Calculated properties

| Compound | Case | Theory | Remark | Result |
|---|---|---|---|---|
| loss of one H atom from adsorbed CNC(CH3)NC to the Ru(0001) surface, leaving CNC(CH2)NC* and H* | - | harmonic transition-state theory on rev-vdW-DF2 | this method missed its lab check on barriers | base-10 logarithm of the forward reaction rate constant in s⁻¹ at 200 °C 4.1; base-10 logarithm of the forward reaction rate constant in s⁻¹ at 300 °C 5.4; base-10 logarithm of the forward reaction rate constant in s⁻¹ at 400 °C 6.3; log10 of the reverse rate constant in s⁻¹ at 300 °C, per site at unit coverages 6.5 |
| reaction MoO2(acac)2* → MoO2(CH3C(O)CC(CH3)O)(acac)* + H* on Mo(110) | acac: acetylacetonate | harmonic transition-state theory on RPBE//rev-vdW-DF2 | - | base-10 logarithm of the forward reaction rate constant in s⁻¹ at 200 °C 6.6; base-10 logarithm of the forward reaction rate constant in s⁻¹ at 300 °C 7.7; base-10 logarithm of the forward reaction rate constant in s⁻¹ at 400 °C 8.5; log10 of the fraction of gas-phase collisions with the surface that lead to reaction at 300 °C 0.0 |
| elementary step SiH2N(C(CH3)(NCH3))(CH3)* → SiHN(C(CH3)(NCH3))(CH3)* + H* on the (111) surface of iridium | - | harmonic transition-state theory on RPBE//rev-vdW-DF2 | the saddle is mainly another motion than the bond's breaking | base-10 logarithm of the forward reaction rate constant in s⁻¹ at 200 °C 12.7; base-10 logarithm of the forward reaction rate constant in s⁻¹ at 300 °C 12.7; base-10 logarithm of the forward reaction rate constant in s⁻¹ at 400 °C 12.7; log10 of the reverse rate constant in s⁻¹ at 300 °C, per site at unit coverages 2.3 |
| reaction RhCp(CO)2* → Rh(CO)2* + (Cp)* on Rh(111) precovered with 5.1 O per nm² | slab cell with a surface area of 1.57 nm² | harmonic transition-state theory on rev-vdW-DF2 | this method missed its lab check on clean surfaces' barriers; a lower path may have been missed; DFT didn't follow the whole path; may be too fast, as any rise to the separated fragments isn't counted | base-10 logarithm of the forward reaction rate constant in s⁻¹ at 200 °C -0.5; base-10 logarithm of the forward reaction rate constant in s⁻¹ at 300 °C 1.9; base-10 logarithm of the forward reaction rate constant in s⁻¹ at 400 °C 3.7; log₁₀ of the reaction probability per gas-surface collision at 300 °C, without blocking by the layer 0.0 |
| CHCHC* dissociation into CHCC* and H* on the Si-terminated C49-TiSi2(021) surface (a < c < b) | - | harmonic transition-state theory on rev-vdW-DF2 | this method missed its lab check on barriers; a much lower path may exist | base-10 logarithm of the forward reaction rate constant in s⁻¹ at 200 °C -1.4; base-10 logarithm of the forward reaction rate constant in s⁻¹ at 300 °C 1.2; base-10 logarithm of the forward reaction rate constant in s⁻¹ at 400 °C 3.0; log10 of the reverse rate constant in s⁻¹ at 300 °C, per site at unit coverages 3.5 |
| reaction Al(C2H5)(hfac)* → Al(C2H5)* + hfac* on Al-terminated θ-CuAl2(001) | hfac: hexafluoroacetylacetonate | harmonic transition-state theory on RPBE//rev-vdW-DF2 | no saddle was found on the path | base-10 logarithm of the forward reaction rate constant in s⁻¹ at 200 °C 2.0; base-10 logarithm of the forward reaction rate constant in s⁻¹ at 300 °C 4.2; base-10 logarithm of the forward reaction rate constant in s⁻¹ at 400 °C 5.8 |
| COH(a) → CO(a) + H(a) on NiAl(110)-Al/Ni | - | harmonic transition-state theory on rev-vdW-DF2 | this method missed its lab check on barriers | base-10 logarithm of the forward reaction rate constant in s⁻¹ at 200 °C 4.0; base-10 logarithm of the forward reaction rate constant in s⁻¹ at 300 °C 5.5; base-10 logarithm of the forward reaction rate constant in s⁻¹ at 400 °C 6.6; log10 of the reverse rate constant in s⁻¹ at 300 °C, per site at unit coverages -5.2 |
| the reaction CNH* → NH* + C* on Al-terminated γ-TiAl(110) | - | harmonic transition-state theory on RPBE//rev-vdW-DF2 | - | base-10 logarithm of the forward reaction rate constant in s⁻¹ at 200 °C 5.4; base-10 logarithm of the forward reaction rate constant in s⁻¹ at 300 °C 6.7; base-10 logarithm of the forward reaction rate constant in s⁻¹ at 400 °C 7.6; log10 of the reverse rate constant in s⁻¹ at 300 °C, per site at unit coverages -0.9 |
| the reaction SiClOCH(CH2N(CH3)2)(CH3)* → SiOCH(CH2N(CH3)2)(CH3)* + Cl* on Ni/Si-terminated NiSi(010) (axes b < a < c) | - | harmonic transition-state theory on optB88-vdW//rev-vdW-DF2 | the same calculation in rev-vdW-DF2 missed its lab check on barriers; the surface itself rearranges | base-10 logarithm of the forward reaction rate constant in s⁻¹ at 200 °C 8.4; base-10 logarithm of the forward reaction rate constant in s⁻¹ at 300 °C 9.1; base-10 logarithm of the forward reaction rate constant in s⁻¹ at 400 °C 9.6; log10 of the reverse rate constant in s⁻¹ at 300 °C, per site at unit coverages 7.9 |
| loss of one F atom from adsorbed BF2 to the W(110) surface, leaving BF* and F* | - | harmonic transition-state theory on rev-vdW-DF2 | this method missed its lab check on barriers | base-10 logarithm of the forward reaction rate constant in s⁻¹ at 200 °C 9.7; base-10 logarithm of the forward reaction rate constant in s⁻¹ at 300 °C 10.2; base-10 logarithm of the forward reaction rate constant in s⁻¹ at 400 °C 10.6; log10 of the reverse rate constant in s⁻¹ at 300 °C, per site at unit coverages 5.1 |
| the reaction SiHCl* → SiCl* + H* on Si-terminated tetragonal MoSi2(112) | - | harmonic transition-state theory on RPBE//rev-vdW-DF2 | the barrier may be too low, as DFT didn't follow the whole path | base-10 logarithm of the forward reaction rate constant in s⁻¹ at 200 °C 6.5; base-10 logarithm of the forward reaction rate constant in s⁻¹ at 300 °C 7.6; base-10 logarithm of the forward reaction rate constant in s⁻¹ at 400 °C 8.4 |